Compound, Space group, Functional, Result
KLiThS3, Cmcm, r2SCAN+rVV10, electron m* (∥ a) 0.71 m_e; electron effective mass along b 0.92 m_e; c-axis electron effective mass 1.6 m_e
NH4InBr4, #88, r2SCAN+rVV10, effective mass of conduction electrons within the a–b plane 0.48 m_e; c-axis electron effective mass 0.55 m_e